{"compound": "NaMgFeF6", "space_group": "P321", "method": "r2SCAN+U", "mean Bader basin volume (Na) [Å³]": 8.0, "mean Bader basin volume (Mg) [Å³]": 4.6, "mean Bader basin volume (Fe) [Å³]": 7.2, "mean Bader basin volume (F) [Å³]": 15.0}
{"compound": "K3Sr2PtO6", "space_group": "C2/m", "method": "r²SCAN", "mean Bader basin volume (K) [Å³]": 19.0, "mean Bader basin volume (Sr) [Å³]": 16.8, "mean Bader basin volume (Pt) [Å³]": 12.8, "mean Bader basin volume (O) [Å³]": 15.1}